First-principles data

Task: estimate the r²SCAN result for WMo3 [R-3m].
Answer: calculated band gap 0.0 eV

Task: estimate the GGA-PBE result for Nb$_{2}$K$_{2}$O$_{3}$Se$_{3}$ [R3m].
Answer: volume 19 Å³ per atom

Q: What does GGA-PBEsol give for CaLaFeTiO6 [F-43m]?
A: The density of states within about 0.2 eV of the Fermi level is 0.376 states/eV per atom, the spin polarisation near the Fermi level is -100 % and the largest spin moment on one atom is 0.930 μB.

Q: What does MACE-MPA-0 (machine-learned potential) give for CuScO2 [P63/mmc] (on the lattice of CuInO2)?
A: The shear modulus (Hill average) is 41.92 GPa, the Young's modulus (Hill average) is 108.0 GPa, the elastic constant C11 is 143.9 GPa, the elastic constant C12 is 39.91 GPa, the elastic constant C13 is 47.32 GPa and the elastic constant C33 is 222.6 GPa.

Q: What does PW91 give for marcasite-type RuAs2 [Pnnm] (+2.4% biaxial strain in the (001) plane) (remark: without LO-TO splitting)?
A: The highest zone-center phonon frequency is 270 cm⁻¹.

Q: What does rev-vdW-DF2 give for In$_{4}$C$_{2}$Sn [R3m] ((0001) biaxial strain, ε = +4.5%) (remark: doubtful)?
A: The energy relative to the unstrained cell is 29.22 meV/atom.

Task: estimate the MACE-MPA-0 (machine-learned potential) result for MgNa$_{2}$Si$_{2}$O$_{6}$ [R$\bar{3}$].
Answer: shear modulus (Hill average) 32.39 GPa, Young's modulus (Hill average) 81.40 GPa, elastic constant C11 136.7 GPa, elastic constant C12 32.31 GPa, elastic constant C13 14.51 GPa and elastic constant C33 111.2 GPa

Task: estimate the GGA-PBE result for K2NiF4-type RuBa$_{2}$O$_{4}$ [I4/mmm] ([100] axis strained by +2%, remaining dimensions unchanged).
Answer: density of states within about 0.2 eV of the Fermi level 0.602 states/eV per atom, energy relative to the unstrained cell 3.201 meV/atom and uniaxial stress, positive in tension 3.191 GPa

Q: What does GGA-PBE give for the strontium titanium niobium oxide Sr$_{2}$TiNbO$_{6}$ [P4/mmm]?
A: The formation energy is -3.0 eV per atom.

Task: estimate the r²SCAN result for the lithium bismuth sulfide Li$_{3}$BiS$_{3}$ [R3c] (under 10 GPa pressure).
Answer: volume 16 Å³ per atom

Task: estimate the GGA-PBE result for Ni2Ge [P63/mmc] (+2% biaxial strain in the (0001) plane).
Answer: strain normal to the (0001) plane -1.273 %

Q: What does MACE-MPA-0 (machine-learned potential) give for Zr2Al3C4 [P63/mmc] (-2% uniaxial strain along [11-20])?
A: The energy relative to the unstrained cell is 5.596 meV/atom and the uniaxial stress, positive in tension is -7.575 GPa.